DFT results

monoclinic HfO2 (P21/c), Ca on Hf's site next to Sn on Hf's site, charge -1, spin 1/2, about C1 symmetry, nucleus: O with 1 Sn at 2.00 Å, 1 Hf at 2.09 Å, 1 O at 2.16 Å and 1 Ca at 2.44 Å, with the most spin by PBEsol on HSE06 geometries (remark: this charge is never the stable one) => isotropic ¹⁷O hyperfine coupling a -31.1 MHz, axial ¹⁷O hyperfine coupling b (A∥ = a + 2b) -67.6 MHz, net spin on the atom (in its Voronoi cell) 0.437 electrons